formula; symmetry; lab value; method; remark; formation energy [eV/atom]
Tm2MnB4; Ibam; -; DFT (PBE); -; 0.0
hexagonal Al3LuC3; P6_3/mmc, No. 194; -; DFT (PBE); doubtful: it includes the strain energy of another functional's geometry; -0.4
trigonal Ga3InSe4; P3m1, No. 156; -; SevenNet-0 (machine-learned potential); doubtful: it includes the strain energy of another functional's geometry; -0.6
α-tungstia; P4/nmm, No. 129; WO3 (P21/c): formation enthalpy -201.45 kcal/mol (298 K, yellow form); DFT (PBEsol); doubtful: it includes the strain energy of another functional's geometry; -2.2
tetragonal In2KCAs; P4mm, No. 99; -; PET-OMat-S (machine-learned potential); -; 0.4
Au6SbAsO8; P23; -; DFT-LDA; doubtful: it includes the strain energy of another functional's geometry; -0.3
Ta3CP2; R32; -; DFT (PBE); -; -0.5
monoclinic AlB4N3P2; Cm, No. 8; -; DFT (PBEsol); -; -0.5
SnPtS4; C2/m; -; PBE+D3(BJ); -; -0.5
SiGe3; R3m; -; PET-OMAD-S (machine-learned potential); -; 0.0
MnZnO2; I41/amd; -; DFT (PBE); -; -1.2
half-Heusler NiTiSb; -; -; DFT (PBEsol); -; -0.5
CdSSe4; Pmn21; -; MS2; doubtful: it includes the strain energy of another functional's geometry; 0.0
Ti2Cd; I4/mmm; -; PET-OMat-S (machine-learned potential); -; -0.1
Sc2Sb2SeTe5; Cm; -; PBE+D3(BJ); -; -0.6
monoclinic GaNbO4 (gallium orthoniobate); P2_1/c, No. 14; -; DFT (PBE); doubtful: it includes the strain energy of another functional's geometry; -2.1